Simulation summary

When SiSe (silicon monoselenide) (space group Pnma, no. 62) is calculated with HSE, the theoretical smallest direct gap is 0.92 eV.

We ran r²SCAN+U on fresnoite-type V$_3$K$_2$O$_8$ (gap: own, wavelength: 589, thickness: 100) and found that its theoretical absorption onset relative to the band gap is 0.10 eV, its theoretical Kane energy E$_P$ of the lowest direct interband transition is 0.00 eV, its refractive index n (λ = 589 nm) is 2.02 and its refractive-index anisotropy at 589 nm is 0.098.

When VMnCuO$_4$ (space group Cmcm, no. 63) is calculated with r²SCAN, the magnetization M is 0.00 μB/atom.

When the NiAs-type IrSb (10$\bar{1}$0) surface is calculated with r²SCAN, the surface energy per unit area is 0.97 J/m^2.

When cubic spinel zinc thioaluminate is calculated with r²SCAN+rVV10, the magnetization M is 0.00 μB/atom.

We ran r²SCAN+rVV10 on SrP2 (space group P21/c) and found that its bulk modulus is 45 GPa.

When Co$_4$MnTi$_3$ (space group R$\bar{3}$m, no. 166) is calculated with r²SCAN, the shear modulus μ is 98 GPa and the Young's modulus (Y) is 245 GPa.

We ran r²SCAN on PtNi$_2$Y$_6$ (space group Immm, no. 71) and found that its D$_{calc}$ is 6.52 g cm⁻³, its decomposition energy (negative if stable) is 35 meV/atom, its atomization energy per atom is 4.88 eV/atom and its total density of states (TDOS) at E$_F$ is 0.73 per eV per atom.